Simulation summary

crystal & case & functional & remark & isotropic Fe-57 hyperfine coupling constant of the atom with the largest spin density, charge state +3 [MHz] \\
\hline
Fe on Ga's site near the interface of amorphous Al2O3 on amorphous InGa3Zn2O8 & 0.4 Å into the amorphous InGa3Zn2O8 from interface 1, at a site bonded to 4 O & HSE06 & one site in one model; this method missed its lab check & -18.1 \\